Calculations on an adsorbed N monomer on clean NiSi(010) (Miller indices referred to the Pnma cell with shortest edge b) with r²SCAN+rVV10 (remark: probably depends on the cell's size; the thin slab distorts; the surface is metastable, as it has a lower form) yield a d_min(adatom–Si) at the saddle point of the lowest-energy hopping path of 1.72 Å, an adatom height at the transition state of the easiest hop, relative to the clean surface's outermost atom of 0.80 Å, a QTAIM (Bader) charge at the saddle point of the lowest-barrier hop of -1.56 e and a magnitude of the adatom's Hirshfeld spin moment at the transition state of the lowest-barrier hop of 0.00 μB.